Relaxed structures from a DFT study of Pt at the Σ3 (112)[1-10] symmetric tilt grain boundary in fcc Cu

They can include metastable forms and reference structures, such as a clean host or a free molecule. Learned potentials proposed many of the starting structures, and made any amorphous part.

A periodic cell (Cu231Pt), relaxed in r2SCAN with the first 20 atoms held:
232
Lattice="5.0567 6.1932 0 -5.0567 6.1932 0 0 0 42.5377" pbc="T T T"
Cu 0 0.061 0.922
Cu -1.264 4.151 0.874
Cu 1.264 4.15 0.874
Cu -2.528 6.254 0.922
Cu 0 6.254 0.922
Cu 2.528 6.254 0.922
Cu -1.264 10.344 0.874
Cu 1.264 10.344 0.874
Cu -2.529 3.63 40.982
Cu 0 3.63 40.982
Cu 2.529 3.63 40.982
Cu 0 9.823 40.982
Cu -3.793 5.758 41.424
Cu -1.264 5.758 41.424
Cu 1.264 5.758 41.424
Cu 3.793 5.758 41.424
Cu -1.264 1.926 42.401
Cu 1.264 1.926 42.401
Cu -1.264 8.119 42.401
Cu 1.264 8.119 42.401
Cu 0.002 2.329 2.025
Cu -2.527 8.523 2.025
Cu 0.001 8.523 2.025
Cu 2.53 8.523 2.024
Cu -3.791 6.581 2.958
Cu -1.262 6.581 2.958
Cu 1.266 6.582 2.958
Cu 3.794 6.582 2.958
Cu -2.525 4.496 3.236
Cu 0.003 4.497 3.237
Cu 2.532 4.496 3.236
Cu 0.003 10.69 3.237
Cu -1.261 2.536 4.21
Cu 1.267 2.536 4.21
Cu -1.261 8.73 4.21
Cu 1.267 8.73 4.21
Cu 0.002 0.488 5.031
Cu -2.526 6.681 5.031
Cu 0.002 6.681 5.031
Cu 2.53 6.681 5.031
Cu -1.263 4.617 5.555
Cu 1.266 4.617 5.555
Cu -1.263 10.81 5.555
Cu 1.266 10.81 5.555
Cu 0.001 2.584 6.397
Cu -2.527 8.777 6.397
Cu 0.001 8.777 6.397
Cu 2.53 8.777 6.396
Cu -3.793 6.707 7.157
Cu -1.264 6.707 7.157
Cu 1.264 6.706 7.157
Cu 3.792 6.706 7.157
Cu -2.53 4.646 7.802
Cu -0.001 4.647 7.801
Cu 2.527 4.646 7.801
Cu -0.002 10.84 7.802
Cu -1.266 2.594 8.582
Cu 1.263 2.594 8.583
Cu -1.266 8.787 8.583
Cu 1.263 8.787 8.582
Cu -0.003 0.528 9.32
Cu -2.531 6.72 9.32
Cu -0.002 6.721 9.321
Cu 2.526 6.72 9.32
Cu -3.797 4.66 10.013
Cu -1.267 4.66 10.013
Cu 1.261 4.661 10.013
Cu 3.789 4.661 10.013
Cu -0.004 2.603 10.769
Cu -2.532 8.795 10.77
Cu -0.003 8.796 10.769
Cu 2.525 8.794 10.769
Cu -3.798 6.733 11.498
Cu -1.268 6.732 11.498
Cu 1.26 6.733 11.499
Cu 3.787 6.732 11.499
Cu -2.534 4.67 12.204
Cu -0.005 4.671 12.208
Cu 2.523 4.671 12.209
Cu -0.007 10.864 12.208
Cu -1.27 2.61 12.963
Cu 1.258 2.61 12.962
Cu -1.269 8.803 12.961
Cu 1.259 8.803 12.963
Cu -0.008 0.55 13.682
Cu -2.535 6.742 13.679
Cu -0.006 6.743 13.682
Cu 2.522 6.742 13.685
Cu -3.799 4.679 14.39
Cu -1.273 4.679 14.39
Cu 1.256 4.679 14.396
Cu 3.786 4.678 14.396
Cu -0.009 2.619 15.169
Cu -2.536 8.814 15.16
Cu -0.007 8.812 15.169
Cu 2.521 8.812 15.166
Cu -3.801 6.756 15.86
Cu -1.273 6.756 15.86
Cu 1.255 6.756 15.866
Cu 3.784 6.756 15.866
Cu -2.537 4.686 16.567
Cu -0.014 4.689 16.567
Cu 2.52 4.691 16.571
Cu -0.004 10.882 16.567
Cu -1.276 2.623 17.392
Cu 1.246 2.629 17.374
Cu -1.265 8.821 17.374
Cu 1.256 8.816 17.392
Cu -0.012 0.573 18.033
Cu -2.538 6.752 18.027
Cu -0.008 6.766 18.033
Cu 2.518 6.772 18.037
Cu -3.796 4.675 18.733
Cu -1.279 4.675 18.733
Cu 1.233 4.71 18.73
Cu 3.805 4.709 18.73
Cu -0.055 2.656 19.71
Pt -2.539 8.846 19.716
Cu 0.034 8.849 19.709
Cu 2.518 8.854 19.709
Cu -3.825 6.669 20.17
Cu -1.252 6.669 20.17
Cu 1.261 6.727 20.169
Cu 3.776 6.726 20.169
Cu -1.28 4.363 21.141
Cu 1.231 4.396 21.15
Cu -1.252 10.588 21.15
Cu 1.259 10.555 21.142
Cu -1.281 2.137 22.135
Cu 1.244 2.139 22.132
Cu -1.273 8.332 22.133
Cu 1.251 8.33 22.136
Cu -0.013 0.035 22.226
Cu -2.54 6.228 22.222
Cu -0.011 6.227 22.226
Cu 2.517 6.234 22.223
Cu -2.542 3.947 23.304
Cu -0.017 3.946 23.305
Cu 2.514 3.951 23.298
Cu -0.011 10.14 23.305
Cu -3.805 5.878 24.256
Cu -1.28 5.878 24.256
Cu 1.251 5.875 24.254
Cu 3.778 5.875 24.254
Cu -0.015 1.772 24.491
Cu -2.544 7.967 24.49
Cu -0.017 7.965 24.491
Cu 2.513 7.965 24.503
Cu -1.28 3.722 25.49
Cu 1.25 3.721 25.486
Cu -1.281 9.914 25.486
Cu 1.249 9.915 25.491
Cu -2.543 5.766 26.323
Cu -0.014 5.766 26.321
Cu 2.514 5.768 26.322
Cu -0.015 11.959 26.321
Cu -1.276 1.64 26.826
Cu 1.251 1.64 26.824
Cu -1.278 7.833 26.825
Cu 1.249 7.833 26.826
Cu -2.542 3.672 27.678
Cu -0.012 3.671 27.676
Cu 2.515 3.673 27.676
Cu -0.015 9.864 27.676
Cu -3.805 5.745 28.443
Cu -1.276 5.745 28.443
Cu 1.252 5.745 28.443
Cu 3.78 5.745 28.443
Cu -0.01 1.613 29.079
Cu -2.539 7.808 29.078
Cu -0.011 7.807 29.08
Cu 2.518 7.807 29.077
Cu -1.274 3.668 29.863
Cu 1.254 3.668 29.863
Cu -1.275 9.862 29.863
Cu 1.253 9.861 29.863
Cu -2.538 5.738 30.602
Cu -0.009 5.737 30.604
Cu 2.519 5.738 30.603
Cu -0.009 11.931 30.604
Cu -1.272 1.607 31.292
Cu 1.256 1.607 31.293
Cu -1.272 7.8 31.293
Cu 1.256 7.8 31.292
Cu -2.536 3.668 32.05
Cu -0.008 3.668 32.052
Cu 2.52 3.668 32.051
Cu -0.008 9.861 32.052
Cu -3.799 5.733 32.781
Cu -1.271 5.733 32.781
Cu 1.257 5.733 32.781
Cu 3.786 5.733 32.781
Cu -0.006 1.605 33.488
Cu -2.534 7.798 33.489
Cu -0.006 7.798 33.488
Cu 2.523 7.798 33.489
Cu -1.27 3.667 34.245
Cu 1.259 3.667 34.245
Cu -1.27 9.86 34.245
Cu 1.259 9.861 34.245
Cu -2.533 5.731 34.963
Cu -0.004 5.731 34.964
Cu 2.524 5.731 34.964
Cu -0.004 11.924 34.963
Cu -1.268 1.605 35.675
Cu 1.261 1.604 35.675
Cu -1.268 7.798 35.675
Cu 1.261 7.798 35.675
Cu -2.531 3.667 36.45
Cu -0.003 3.667 36.451
Cu 2.525 3.667 36.451
Cu -0.003 9.86 36.45
Cu -3.795 5.726 37.142
Cu -1.266 5.726 37.142
Cu 1.262 5.726 37.142
Cu 3.79 5.726 37.142
Cu -0.001 1.605 37.851
Cu -2.529 7.798 37.851
Cu -0.001 7.798 37.851
Cu 2.527 7.798 37.851
Cu -1.265 3.666 38.677
Cu 1.263 3.666 38.678
Cu -1.265 9.859 38.678
Cu 1.263 9.859 38.677
Cu -2.529 5.718 39.306
Cu 0 5.718 39.306
Cu 2.528 5.718 39.306
Cu 0 11.911 39.306
Cu -1.263 1.605 40.012
Cu 1.266 1.605 40.012
Cu -1.263 7.798 40.012
Cu 1.265 7.798 40.012

A periodic cell (Cu231Pt), relaxed in r2SCAN with the first 20 atoms held:
232
Lattice="5.0567 6.1932 0 -5.0567 6.1932 0 0 0 42.5377" pbc="T T T"
Cu 0 0.061 0.922
Cu -1.264 4.151 0.874
Cu 1.264 4.15 0.874
Cu -2.528 6.254 0.922
Cu 0 6.254 0.922
Cu 2.528 6.254 0.922
Cu -1.264 10.344 0.874
Cu 1.264 10.344 0.874
Cu -2.529 3.63 40.982
Cu 0 3.63 40.982
Cu 2.529 3.63 40.982
Cu 0 9.823 40.982
Cu -3.793 5.758 41.424
Cu -1.264 5.758 41.424
Cu 1.264 5.758 41.424
Cu 3.793 5.758 41.424
Cu -1.264 1.926 42.401
Cu 1.264 1.926 42.401
Cu -1.264 8.119 42.401
Cu 1.264 8.119 42.401
Cu 0.002 2.327 2.025
Cu -2.527 8.521 2.025
Cu 0.002 8.521 2.025
Cu 2.53 8.521 2.024
Cu -3.791 6.576 2.956
Cu -1.262 6.576 2.957
Cu 1.266 6.576 2.956
Cu 3.794 6.576 2.956
Cu -2.525 4.49 3.241
Cu 0.004 4.49 3.241
Cu 2.532 4.49 3.241
Cu 0.003 10.684 3.241
Cu -1.261 2.526 4.211
Cu 1.267 2.526 4.211
Cu -1.261 8.719 4.211
Cu 1.267 8.719 4.211
Cu 0.002 0.473 5.029
Cu -2.526 6.666 5.029
Cu 0.002 6.666 5.03
Cu 2.53 6.666 5.029
Cu -1.263 4.602 5.559
Cu 1.266 4.602 5.559
Cu -1.263 10.795 5.559
Cu 1.266 10.795 5.559
Cu 0.001 2.565 6.397
Cu -2.527 8.758 6.398
Cu 0.002 8.758 6.397
Cu 2.53 8.758 6.398
Cu -3.792 6.686 7.157
Cu -1.264 6.686 7.157
Cu 1.264 6.686 7.157
Cu 3.793 6.686 7.157
Cu -2.53 4.625 7.804
Cu -0.001 4.625 7.804
Cu 2.527 4.625 7.804
Cu -0.001 10.819 7.804
Cu -1.265 2.571 8.583
Cu 1.263 2.571 8.583
Cu -1.265 8.764 8.583
Cu 1.263 8.764 8.583
Cu -0.002 0.503 9.32
Cu -2.53 6.696 9.321
Cu -0.002 6.696 9.32
Cu 2.526 6.696 9.321
Cu -1.267 4.635 10.014
Cu 1.261 4.635 10.014
Cu -1.267 10.828 10.014
Cu 1.261 10.828 10.014
Cu -0.003 2.574 10.771
Cu -2.531 8.768 10.771
Cu -0.003 8.768 10.771
Cu 2.525 8.768 10.771
Cu -3.797 6.704 11.499
Cu -1.268 6.704 11.499
Cu 1.26 6.704 11.499
Cu 3.789 6.704 11.499
Cu -2.533 4.64 12.208
Cu -0.005 4.64 12.207
Cu 2.524 4.64 12.208
Cu -0.005 10.833 12.208
Cu -1.27 2.579 12.965
Cu 1.259 2.578 12.964
Cu -1.269 8.771 12.964
Cu 1.26 8.772 12.965
Cu -0.006 0.516 13.682
Cu -2.534 6.709 13.681
Cu -0.006 6.709 13.682
Cu 2.523 6.71 13.682
Cu -1.271 4.644 14.393
Cu 1.257 4.644 14.392
Cu 3.786 4.644 14.392
Cu 1.258 10.837 14.393
Cu -0.007 2.582 15.168
Cu -2.535 8.775 15.167
Cu -0.006 8.775 15.168
Cu 2.522 8.776 15.173
Cu -3.8 6.718 15.86
Cu -1.272 6.718 15.86
Cu 1.257 6.718 15.861
Cu 3.785 6.718 15.861
Cu -2.537 4.648 16.57
Cu -0.01 4.647 16.567
Cu 2.52 4.647 16.564
Cu -0.007 10.84 16.567
Cu -1.271 2.588 17.399
Cu 1.255 2.588 17.393
Cu -1.273 8.781 17.393
Cu 1.253 8.781 17.399
Cu -0.007 0.536 18.023
Cu -2.538 6.73 18.024
Cu -0.012 6.729 18.023
Cu 2.519 6.732 18.024
Cu -1.274 4.649 18.732
Cu 1.255 4.654 18.722
Cu 3.781 4.654 18.722
Cu 1.254 10.842 18.732
Cu -0.007 2.629 19.704
Cu -2.538 8.824 19.691
Cu -0.013 8.822 19.704
Cu 2.518 8.823 19.701
Cu -3.799 6.685 20.145
Cu -1.276 6.685 20.145
Cu 1.253 6.696 20.14
Cu 3.785 6.695 20.14
Cu -1.275 4.335 21.126
Cu 1.25 4.344 21.107
Cu -1.268 10.537 21.107
Cu 1.257 10.528 21.126
Cu -1.276 2.101 22.109
Cu 1.25 2.11 22.078
Cu -1.274 8.302 22.079
Cu 1.25 8.294 22.11
Cu -2.539 6.189 22.202
Cu -0.007 6.191 22.186
Cu 2.518 6.2 22.18
Cu 5.043 6.192 22.187
Cu 2.516 3.954 23.248
Cu -2.54 3.89 23.287
Cu -0.006 3.896 23.279
Cu -0.018 10.089 23.28
Cu -3.835 5.788 24.218
Cu -1.246 5.788 24.218
Cu 1.258 5.848 24.22
Cu 3.774 5.849 24.22
Cu -0.056 1.736 24.511
Pt -2.542 7.931 24.478
Cu 0.028 7.928 24.514
Cu 2.514 7.934 24.517
Cu -1.28 3.702 25.493
Cu 1.235 3.742 25.494
Cu -1.261 9.936 25.494
Cu 1.254 9.895 25.493
Cu -2.541 5.777 26.299
Cu -0.009 5.776 26.308
Cu 2.515 5.785 26.304
Cu -0.016 11.97 26.308
Cu -1.279 1.647 26.854
Cu 1.245 1.655 26.858
Cu -1.27 7.848 26.858
Cu 1.254 7.84 26.854
Cu -2.54 3.693 27.68
Cu -0.015 3.692 27.684
Cu 2.516 3.696 27.682
Cu -0.009 9.885 27.684
Cu -3.802 5.763 28.437
Cu -1.276 5.764 28.437
Cu 1.253 5.762 28.438
Cu 3.782 5.762 28.438
Cu -0.009 1.63 29.087
Cu -2.538 7.825 29.093
Cu -0.01 7.823 29.087
Cu 2.519 7.824 29.094
Cu -1.274 3.686 29.868
Cu 1.254 3.684 29.866
Cu -1.273 9.877 29.866
Cu 1.256 9.879 29.868
Cu -2.537 5.752 30.604
Cu -0.008 5.752 30.604
Cu 2.52 5.752 30.602
Cu -0.009 11.945 30.603
Cu -1.27 1.62 31.3
Cu 1.257 1.62 31.3
Cu -1.271 7.813 31.3
Cu 1.256 7.813 31.3
Cu -2.535 3.681 32.056
Cu -0.006 3.68 32.053
Cu 2.521 3.681 32.054
Cu -0.008 9.873 32.054
Cu -3.799 5.744 32.783
Cu -1.27 5.744 32.783
Cu 1.259 5.744 32.783
Cu 3.786 5.744 32.783
Cu -0.005 1.615 33.493
Cu -2.533 7.808 33.492
Cu -0.005 7.809 33.493
Cu 2.523 7.808 33.492
Cu -1.268 3.676 34.248
Cu 1.26 3.676 34.248
Cu -1.269 9.87 34.248
Cu 1.259 9.869 34.248
Cu -2.532 5.738 34.965
Cu -0.003 5.739 34.965
Cu 2.525 5.739 34.966
Cu -0.004 11.932 34.965
Cu -1.267 1.611 35.678
Cu 1.262 1.611 35.678
Cu -1.267 7.804 35.678
Cu 1.262 7.804 35.678
Cu -2.531 3.673 36.452
Cu -0.003 3.673 36.453
Cu 2.526 3.673 36.453
Cu -0.002 9.867 36.453
Cu -3.794 5.731 37.144
Cu -1.266 5.731 37.144
Cu 1.262 5.731 37.144
Cu 3.791 5.731 37.144
Cu -0.001 1.609 37.852
Cu -2.529 7.802 37.852
Cu -0.001 7.802 37.852
Cu 2.528 7.802 37.852
Cu -1.265 3.669 38.679
Cu 1.264 3.668 38.679
Cu -1.265 9.862 38.679
Cu 1.264 9.862 38.679
Cu -2.528 5.72 39.306
Cu 0 5.721 39.306
Cu 2.528 5.72 39.306
Cu 0 11.914 39.306
Cu -1.263 1.606 40.013
Cu 1.266 1.607 40.013
Cu -1.262 7.8 40.013
Cu 1.266 7.8 40.013

A periodic cell (Cu231Pt), relaxed in r2SCAN with the first 20 atoms held:
232
Lattice="5.0567 6.1932 0 -5.0567 6.1932 0 0 0 42.5377" pbc="T T T"
Cu 0 0.061 0.922
Cu -1.264 4.151 0.874
Cu 1.264 4.15 0.874
Cu -2.528 6.254 0.922
Cu 0 6.254 0.922
Cu 2.528 6.254 0.922
Cu -1.264 10.344 0.874
Cu 1.264 10.344 0.874
Cu -2.529 3.63 40.982
Cu 0 3.63 40.982
Cu 2.529 3.63 40.982
Cu 0 9.823 40.982
Cu -3.793 5.758 41.424
Cu -1.264 5.758 41.424
Cu 1.264 5.758 41.424
Cu 3.793 5.758 41.424
Cu -1.264 1.926 42.401
Cu 1.264 1.926 42.401
Cu -1.264 8.119 42.401
Cu 1.264 8.119 42.401
Cu 0.002 2.322 2.025
Cu -2.527 8.515 2.025
Cu 0.002 8.515 2.025
Cu 2.53 8.515 2.025
Cu -3.791 6.561 2.953
Cu -1.262 6.561 2.953
Cu 1.266 6.561 2.953
Cu 3.794 6.561 2.953
Cu -2.525 4.475 3.251
Cu 0.003 4.475 3.251
Cu 2.532 4.475 3.251
Cu 0.003 10.668 3.251
Cu -1.261 2.501 4.212
Cu 1.267 2.501 4.212
Cu -1.261 8.694 4.213
Cu 1.267 8.694 4.212
Cu 0.002 0.439 5.027
Cu -2.526 6.632 5.027
Cu 0.002 6.632 5.027
Cu 2.53 6.632 5.027
Cu -1.263 4.567 5.567
Cu 1.266 4.567 5.568
Cu -1.263 10.76 5.567
Cu 1.266 10.76 5.567
Cu 0.001 2.524 6.399
Cu -2.527 8.717 6.399
Cu 0.002 8.718 6.399
Cu 2.53 8.717 6.399
Cu -3.792 6.642 7.156
Cu -1.264 6.642 7.157
Cu 1.264 6.642 7.157
Cu 3.793 6.642 7.157
Cu -2.529 4.578 7.809
Cu -0.001 4.578 7.809
Cu 2.527 4.579 7.808
Cu -0.001 10.772 7.808
Cu -1.265 2.52 8.584
Cu 1.263 2.52 8.585
Cu -1.265 8.713 8.584
Cu 1.263 8.713 8.585
Cu -0.002 0.449 9.321
Cu -2.53 6.642 9.321
Cu -0.002 6.642 9.321
Cu 2.526 6.642 9.321
Cu -1.267 4.578 10.018
Cu 1.261 4.578 10.017
Cu -1.267 10.771 10.017
Cu 1.261 10.771 10.017
Cu -0.004 2.514 10.772
Cu -2.531 8.707 10.772
Cu -0.003 8.707 10.772
Cu 2.526 8.707 10.772
Cu -3.796 6.641 11.5
Cu -1.268 6.64 11.5
Cu 1.261 6.641 11.5
Cu 3.789 6.641 11.499
Cu -2.533 4.574 12.211
Cu -0.005 4.574 12.211
Cu 2.524 4.574 12.21
Cu -0.005 10.767 12.21
Cu -1.269 2.509 12.968
Cu 1.259 2.509 12.965
Cu -1.269 8.701 12.964
Cu 1.26 8.702 12.965
Cu -0.006 0.443 13.681
Cu -2.534 6.636 13.681
Cu -0.006 6.636 13.681
Cu 2.523 6.636 13.681
Cu -1.271 4.568 14.396
Cu 1.257 4.569 14.396
Cu -1.271 10.76 14.395
Cu 1.258 10.762 14.396
Cu -0.005 2.502 15.172
Cu -2.536 8.697 15.168
Cu -0.006 8.696 15.168
Cu 2.52 8.696 15.172
Cu -3.8 6.637 15.859
Cu -1.272 6.636 15.858
Cu 1.256 6.637 15.859
Cu 3.785 6.633 15.859
Cu -2.537 4.561 16.572
Cu -0.008 4.561 16.572
Cu 2.518 4.563 16.571
Cu -0.006 10.756 16.571
Cu -1.273 2.497 17.389
Cu 1.261 2.502 17.401
Cu -1.273 8.692 17.39
Cu 1.25 8.695 17.401
Cu -0.008 0.447 18.019
Cu -2.538 6.635 18.019
Cu -0.008 6.634 18.019
Cu 2.518 6.64 18.019
Cu -1.274 4.546 18.735
Cu 1.256 4.558 18.744
Cu -1.274 10.756 18.721
Cu 1.253 10.752 18.745
Cu -0.005 2.529 19.684
Cu -2.531 8.714 19.698
Cu -0.018 8.713 19.698
Cu 2.513 8.721 19.684
Cu -3.81 6.606 20.136
Cu -1.274 6.56 20.12
Cu 1.263 6.605 20.137
Cu 3.783 6.624 20.137
Cu -1.274 4.157 21.132
Cu 1.258 4.172 21.132
Cu 1.25 10.364 21.133
Cu -1.275 10.456 21.093
Cu -2.562 6.022 22.124
Cu 0.012 6.022 22.124
Cu 2.52 6.078 22.14
Cu -0.013 12.272 22.14
Pt -1.277 8.193 22.195
Cu -1.277 1.98 22.267
Cu 1.209 1.98 22.257
Cu 1.293 8.171 22.261
Cu -2.536 3.879 23.33
Cu -0.016 3.88 23.33
Cu 2.499 3.919 23.332
Cu 0.005 10.112 23.333
Cu -3.803 5.907 24.196
Cu -1.276 5.914 24.182
Cu 1.25 5.906 24.197
Cu 3.78 5.912 24.197
Cu -0.015 1.783 24.634
Cu -2.545 7.986 24.629
Cu -0.011 7.986 24.629
Cu 2.516 7.976 24.635
Cu -1.277 3.8 25.515
Cu 1.248 3.796 25.518
Cu -1.277 9.994 25.517
Cu 1.254 9.99 25.518
Cu -2.538 5.862 26.293
Cu -0.014 5.863 26.293
Cu 2.515 5.861 26.296
Cu -0.011 12.054 26.295
Cu -1.275 1.727 26.9
Cu 1.255 1.726 26.892
Cu -1.276 7.921 26.896
Cu 1.251 7.919 26.892
Cu -2.539 3.771 27.699
Cu -0.011 3.771 27.699
Cu 2.517 3.769 27.697
Cu -0.01 9.962 27.697
Cu -3.802 5.835 28.441
Cu -1.274 5.835 28.443
Cu 1.254 5.835 28.442
Cu 3.783 5.835 28.441
Cu -0.007 1.699 29.117
Cu -2.537 7.892 29.117
Cu -0.009 7.892 29.118
Cu 2.518 7.893 29.117
Cu -1.272 3.752 29.881
Cu 1.256 3.753 29.88
Cu -1.273 9.947 29.88
Cu 1.255 9.946 29.88
Cu -2.536 5.814 30.612
Cu -0.007 5.814 30.612
Cu 2.521 5.814 30.612
Cu -0.008 12.007 30.612
Cu -1.271 1.678 31.315
Cu 1.258 1.679 31.317
Cu -1.271 7.872 31.316
Cu 1.257 7.872 31.317
Cu -2.535 3.735 32.065
Cu -0.006 3.735 32.065
Cu 2.522 3.735 32.066
Cu -0.006 9.929 32.066
Cu -3.798 5.794 32.791
Cu -1.27 5.794 32.791
Cu 1.259 5.794 32.792
Cu 3.787 5.794 32.792
Cu -0.005 1.661 33.503
Cu -2.532 7.854 33.504
Cu -0.005 7.854 33.504
Cu 2.524 7.854 33.503
Cu -1.268 3.718 34.256
Cu 1.26 3.718 34.257
Cu -1.268 9.911 34.257
Cu 1.26 9.912 34.257
Cu -2.532 5.777 34.972
Cu -0.003 5.776 34.972
Cu 2.525 5.776 34.973
Cu -0.003 11.97 34.972
Cu -1.267 1.645 35.685
Cu 1.262 1.645 35.684
Cu -1.266 7.838 35.685
Cu 1.262 7.839 35.684
Cu -2.53 3.702 36.459
Cu -0.002 3.702 36.46
Cu 2.526 3.702 36.459
Cu -0.002 9.895 36.459
Cu -3.794 5.756 37.148
Cu -1.266 5.756 37.148
Cu 1.263 5.756 37.148
Cu 3.791 5.756 37.148
Cu 0 1.63 37.856
Cu -2.529 7.823 37.856
Cu 0 7.823 37.855
Cu 2.528 7.823 37.855
Cu -1.264 3.683 38.684
Cu 1.264 3.684 38.684
Cu -1.264 9.877 38.684
Cu 1.264 9.877 38.684
Cu -2.528 5.733 39.307
Cu 0 5.733 39.307
Cu 2.529 5.733 39.307
Cu 0 11.926 39.307
Cu -1.263 1.613 40.014
Cu 1.266 1.613 40.013
Cu -1.262 7.806 40.013
Cu 1.266 7.806 40.013
